Calculated properties

Formula	Case	Functional	Remark	Result
OH-terminated α-cristobalite SiO2(101) (4.9 single Si-OH per nm²) after uptake of 0.6 HF per nm²	surface unit cell of 1.63 nm²	r2SCAN+rVV10	from a provisional projection	mean ICOHP in the starting surface of the silicon–oxygen back bonds that remain intact, surface Si subsequently bonded to 1 added F -9.00 eV; ICOHP_avg,after of retained Si–O back bonds for surface Si coordinated by 1 added F -9.25 eV
previously adsorbate-free (110) face of rutile-structure SnO2 in which 2 chlorine atoms take the place of each of 3.1 oxygen atoms per nm²	surface unit cell of 1.29 nm²	r2SCAN+rVV10	from a provisional projection; sensitive to the slab's thickness	mean ICOHP in the starting surface of the tin–oxygen back bonds that remain intact, surface Sn subsequently bonded to 1 added Cl -4.66 eV; ICOHP_avg,after of retained Sn–O back bonds for surface Sn coordinated by 1 added Cl -4.54 eV
initially bare (110) surface of RuO2 after replacing 7.7 O per nm² with 2 Cl each	surface unit cell of 1.18 nm²	r2SCAN+rVV10	a rebuilt layer, which a real surface needn't reach; from a provisional projection; its electronic state is in doubt	mean ICOHP in the starting surface of the ruthenium–oxygen back bonds that remain intact, surface Ru subsequently bonded to 2 added Cl -3.93 eV; ICOHP_avg,after of retained Ru–O back bonds for surface Ru coordinated by 2 added Cl -4.17 eV
hydroxylated MgO(111), with 13.1 bridging OH per nm², after adsorbing 4.4 HF per nm²	0.92 nm² cell	r2SCAN+rVV10	a rebuilt layer, which a real surface needn't reach; from a provisional projection	mean ICOHP in the starting surface of the magnesium–oxygen back bonds that remain intact, surface Mg subsequently bonded to 1 added F -1.42 eV; ICOHP_avg,after of retained Mg–O back bonds for surface Mg coordinated by 1 added F -1.43 eV
HF adsorbed at 3.4 nm⁻² on hydroxylated bixbyite In2O3(111) bearing 3.4 bridge-bonded OH per nm²	surface unit cell of 1.78 nm²	r2SCAN+rVV10	a rebuilt layer, which a real surface needn't reach; from a provisional projection	mean ICOHP in the starting surface of the indium–oxygen back bonds that remain intact, surface In subsequently bonded to 1 added F -3.59 eV; ICOHP_avg,after of retained In–O back bonds for surface In coordinated by 1 added F -3.30 eV
wurtzite-structure ZnO (10-10) facet taken from the bare state to a surface loading of 11.9 H atoms per nm²	surface unit cell of 1.34 nm²	r2SCAN+rVV10	from a provisional projection	mean ICOHP in the starting surface of the zinc–oxygen back bonds that remain intact, surface Zn subsequently bonded to 1 added H -2.41 eV; ICOHP_avg,after of retained Zn–O back bonds for surface Zn coordinated by 1 added H -1.52 eV
TiN(111), with a full layer of O in the places of the next N, after adsorbing 19.4 Cl per nm²	surface unit cell of 0.93 nm²	r2SCAN+rVV10	a rebuilt layer, which a real surface needn't reach; from a provisional projection	mean pre-modification ICOHP of the unbroken back bonds to O for a lifted surface Ti atom that binds 3 added Cl -4.22 eV; ICOHP_avg of retained Ti–O back bonds following the modification step (lifted surface Ti coordinated by 3 introduced Cl) -5.16 eV
initially bare m-HfO2(-111) after adsorption of 10.7 HBr/nm²	surface unit cell of 1.31 nm²	r2SCAN+rVV10	a rebuilt layer, which a real surface needn't reach; from a provisional projection	mean ICOHP in the starting surface of the hafnium–oxygen back bonds that remain intact, surface Hf subsequently bonded to 1 added Br -4.41 eV; ICOHP_avg,after of retained Hf–O back bonds for surface Hf coordinated by 1 added Br -4.54 eV
hydroxylated hexagonal La2O3(0001) (rearranged, surface OH) with 5.0 HCl/nm² adsorbed	surface unit cell of 1.20 nm²	r2SCAN+rVV10	a rebuilt layer, which a real surface needn't reach; from a provisional projection	mean pre-modification ICOHP of the unbroken back bonds to O for a lifted surface La atom that binds 3 added Cl -3.36 eV; ICOHP_avg of retained La–O back bonds following the modification step (lifted surface La coordinated by 3 introduced Cl) -3.08 eV
originally unterminated anatase TiO2(101) in which 0.9 oxygen atoms per nm² have each been exchanged for 2 chlorine	surface unit cell of 1.16 nm²	r2SCAN+rVV10	from a provisional projection	mean ICOHP in the starting surface of the titanium–oxygen back bonds that remain intact, surface Ti subsequently bonded to 1 added Cl -4.33 eV; ICOHP_avg,after of retained Ti–O back bonds for surface Ti coordinated by 1 added Cl -4.39 eV
HF-covered hydroxylated α-Al2O3(0001) (bridging OH 15.3 nm⁻², HF 1.5 nm⁻²)	surface unit cell of 1.37 nm²	r2SCAN+rVV10	a rebuilt layer, which a real surface needn't reach; from a provisional projection	mean ICOHP in the starting surface of the aluminum–oxygen back bonds that remain intact, surface Al subsequently bonded to 1 added F -4.79 eV; ICOHP_avg,after of retained Al–O back bonds for surface Al coordinated by 1 added F -4.88 eV
initially bare amorphous InGaZnO4 slab with 7.7 O/nm² removed and 2 Cl added in place of each	surface unit cell of 1.16 nm²	r2SCAN+rVV10	a rebuilt layer, which a real surface needn't reach; from a provisional projection; one patch of a glass that a learned potential made	mean ICOHP in the starting surface of the zinc–oxygen back bonds that remain intact, surface Zn subsequently bonded to 2 added Cl -1.78 eV; ICOHP_avg,after of retained Zn–O back bonds for surface Zn coordinated by 2 added Cl -1.73 eV
F-substituted hydroxylated β-Ga2O3(010) (11.6 OH/nm² replaced, out of 5.8 terminal and 5.8 bridging OH/nm²)	surface unit cell of 1.37 nm²	r2SCAN+rVV10	a rebuilt layer, which a real surface needn't reach; from a provisional projection	mean ICOHP in the starting surface of the gallium–oxygen back bonds that remain intact, surface Ga subsequently bonded to 1 added F -6.11 eV; ICOHP_avg,after of retained Ga–O back bonds for surface Ga coordinated by 1 added F -6.10 eV
otherwise bare Y2O3(111) slab in the bixbyite structure carrying 3.1 adsorbed HCl per nm²	surface unit cell of 1.94 nm²	r2SCAN+rVV10	a rebuilt layer, which a real surface needn't reach; from a provisional projection	mean ICOHP in the starting surface of the yttrium–oxygen back bonds that remain intact, surface Y subsequently bonded to 1 added Cl -3.85 eV; ICOHP_avg,after of retained Y–O back bonds for surface Y coordinated by 1 added Cl -3.44 eV
S-substituted monoclinic ZrO2(-111) (6.8 O/nm² replaced, initially bare surface)	surface unit cell of 1.33 nm²	r2SCAN+rVV10	from a provisional projection	mean ICOHP in the starting surface of the zirconium–oxygen back bonds that remain intact, surface Zr subsequently bonded to 2 added S -4.13 eV; ICOHP_avg,after of retained Zr–O back bonds for surface Zr coordinated by 2 added S -4.16 eV